DFT results

titanium diffusion along the Σ=5 (001) twist boundary of face-centred cubic Rh by PBEsol (remark: the same calculation in r2SCAN missed its lab check) => Ti_Rh–V_Rh pair migration barrier along [310] 0.73 eV, Ti_Rh–V_Rh pair migration barrier along [-130] 0.74 eV